PBEsol+D3(BJ) predicts that InGaAl₅P₇ (R3m) has a calculated band gap of 0.91 eV. EV93 predicts that NbV$_{5}$ (Cmmm, orthorhombic) (-1.5% (001) biaxial strain) has a calculated band gap of 0.00 eV.